- monoclinic wolframite scandium niobate, neutral oxygen monovacancy: DFT-HSE06 vacancy formation energy of the most electronegative element 5.94 eV, change in total cell magnetization due to one vacancy 0.00 Bohr magnetons
- Ti3Se (Cmcm), neutral Se vacancy: DFT-r2SCAN vacancy formation energy of the most electronegative element 4.47 eV, change in total cell magnetization due to one vacancy 0.00 Bohr magnetons
- Y5Zr3N8 (R-3m), neutral N vacancy: DFT-r2SCAN vacancy formation energy of the most electronegative element 4.22 eV, change in total cell magnetization due to one vacancy 0.00 Bohr magnetons
- Ta4W (I4/m), neutral W vacancy: DFT-r2SCAN vacancy formation energy of the most electronegative element 3.12 eV, change in total cell magnetization due to one vacancy 0.00 Bohr magnetons
- scandium monocarbide (Pnma, #62), neutral carbon monovacancy: DFT-r2SCAN vacancy formation energy of the most electronegative element 1.75 eV, change in total cell magnetization due to one vacancy 0.00 Bohr magnetons
- hexagonal antiperovskite Ba₃SbN, neutral nitrogen monovacancy: DFT-r2SCAN vacancy formation energy of the most electronegative element 2.78 eV, change in total cell magnetization due to one vacancy 0.00 Bohr magnetons
- Co₇Ni₂ (P3̄1m, #162), neutral nickel monovacancy: DFT-r2SCAN vacancy formation energy of the most electronegative element 1.67 eV, change in total cell magnetization due to one vacancy -0.43 Bohr magnetons
- TiTaC₂ (P4/mmm, #123), neutral carbon monovacancy: DFT-r2SCAN vacancy formation energy of the most electronegative element 0.66 eV, change in total cell magnetization due to one vacancy 0.00 Bohr magnetons
- Ca6PbO8 (Fm-3m), neutral O vacancy: DFT-r2SCAN vacancy formation energy of the most electronegative element 3.70 eV, change in total cell magnetization due to one vacancy 0.00 Bohr magnetons
- barium zincate (P3₁21, #152), neutral oxygen monovacancy: DFT-r2SCAN vacancy formation energy of the most electronegative element 4.67 eV, change in total cell magnetization due to one vacancy 0.00 Bohr magnetons
- La₂TiO₅ (Pnma, #62), neutral oxygen monovacancy: DFT-HSE06 vacancy formation energy of the most electronegative element 5.65 eV, change in total cell magnetization due to one vacancy 0.00 Bohr magnetons
- ZnTi₃N₂ (P6₃/mmc, #194), neutral nitrogen monovacancy: DFT-r2SCAN vacancy formation energy of the most electronegative element 4.09 eV, change in total cell magnetization due to one vacancy 0.00 Bohr magnetons